DFT results

thallium silver nickel fluoride (TlAgNiF₄) in #107
functional: DFT-PBEsol
E_f: -1.40 eV atom⁻¹